Simulation summary

Formula, Space group, Method, Energy of formation [eV/atom]
NaAlSeS, #5, PET-OMat-S (machine-learned potential), -1.1